Simulation summary

With LAK with a full core hole on r²SCAN geometries, we obtain for an O atom (neighbours In at 2.06 Å (which has 6 O), In at 2.09 Å (5 O), In at 2.13 Å (6 O)) in amorphous InGaZnO₄ cooled from the melt at 3 K/ps (melt-quench model no. 4, without defects, 1 eV smearing, energy calibration from the experimental ZnO peak position) (remark: not checked against measurements; a learned potential made the glass) a X-ray absorption cross-section σ at O K-edge peak 1 of 3 of 0.82 Mb, a peak absorption cross section at the oxygen K edge (2nd peak out of 3) of 0.80 Mb and an O K-edge absorption cross section at the 3rd of 3 peaks of 0.44 Mb.